{"formula": "FeCp2 adsorbed on α-cristobalite SiO2(101) with 4.9 single silanols per nm²", "case": "undissociated, 0.61 molecules/nm²", "xc": "HSE06-D3//r2SCAN+rVV10", "remark": "the same calculation in r2SCAN+rVV10 missed its lab check", "ΔE_ads (negative means binding) [eV]": -0.74}
{"formula": "SiH4 adsorbed on hydroxylated α-Al2O3(0001), with 5.1 terminal OH and 5.1 bridging OH per nm²", "case": "coverage 0.73 per nm², intact", "xc": "HSE06-D3//r2SCAN+rVV10", "remark": "not checked against measurements", "ΔE_ads (negative means binding) [eV]": -0.33}
{"formula": "SiMe3F adsorbed on Si(100)-(2×1), with one OH and one H on each dimer, and every OH on the same side of the row", "case": "undissociated, 0.85 molecules/nm²", "xc": "rev-vdW-DF2//r2SCAN+rVV10", "remark": "not checked against measurements", "ΔE_ads (negative means binding) [eV]": -0.41}